Hg3Zn5S7Se (P3m1, No. 156) by DFT-PBEsol -> formation enthalpy -0.54 eV atom⁻¹